DFT results

Formula, Space group, System, expt., Method, Result
NbFeNiAs, R3m, -, -, r2SCAN+rVV10, density 8.83 g/cm³; energy above competing phases 495 meV/atom; cohesive energy 4.89 eV/atom; states at Fermi level 0.52 per eV per atom
MoS3, R-3, -, MoS3 (phase not stated): formation enthalpy = -61.2 kcal/mol (298 K), rev-vdW-DF2, energy of formation -0.35 eV/atom
NiCu4P2, R-3m, -, -, r2SCAN+rVV10, net moment 0.00 μB/atom
Ta6C5, C2/m, (10-1) surface, -, r²SCAN, work function 3.60 eV